Simulation summary

[HSE12s] MnPdP (P4/nmm, tetragonal), (100)-oriented surface, 3.6-Å-thick slab: calculated bandgap = 0.00 eV
[PET-OMat-S (machine-learned potential)] TaNi₃ (P6₃/mmc, hexagonal), Nb on the Ta site, substitution level 1/6: ΔE_sub = 0.30 eV
[HISS] orthorhombic SiAs2 (Pbam), sheet, 3 layers: calculated smallest valence-to-conduction band gap at the same k-point = 2.111 eV
[r2SCAN] Mg₃Sc₄Rh (P4/mmm, tetragonal), (110)-oriented surface, 4.6-Å-thick slab (remark: doubtful): spin polarisation of the electronic states near the Fermi level = 1.16 %